Simulation summary

Within vdW-DF-cx, HfPt3Se5Te3 (P3m1) is found to have a DOS within ~0.4 eV of EF of 0.310 states/eV per atom.